Calculated properties

When W2Fe3Si (space group P63/mmc) (no spin) is calculated with DFT (r2SCAN), the theoretical density is 13.04 g cm⁻³, the energy of cohesion is 5.67 eV atom⁻¹ and the density of states at the Fermi level is 1.659 per eV per atom.